LAK on r2SCAN geometries run on amorphous InGaZnO4, O atom (bonded to 1 In, 1 Ga and 2 Zn; to 1 In, 2 Ga and 1 Zn without the defect; 3.55 Å from the defect) at interstitial H (charge +1; as a hydroxyl; nearest metals Ga at 2.5 Å, In at 2.6 Å, In at 2.7 Å, In at 2.9 Å and Ga at 2.9 Å) (remark: such values missed their lab check; a learned potential made the glass; includes a lasting rearrangement of the glass; the sign means little, as η is near 1) finished: quadrupole coupling C_Q of ¹⁷O = -2.30 MHz